crystal & symmetry & theory & result \\
\hline
K5Au4O8F & Pmmm & DFT-r2SCAN & enthalpy of formation -1.12 eV atom⁻¹ \\
Pb5Hg2Rh3Cs2 & P-62m, hexagonal & DFT-r2SCAN & enthalpy of formation -0.23 eV atom⁻¹ \\
La8Sb3I8 & P-3m1, trigonal & DFT-r2SCAN & atomic volume 42.2 A^3/atom \\
BiTi6Sb & Pmna, orthorhombic & DFT-PBE & atomic volume 18.3 A^3/atom \\